Computed values

SnSb2Te4, ultrathin sheet, double layer, interlayer rotation 180°, Te over a subsurface Te site by DFT-LDA → calculated bandgap energy 0.38 eV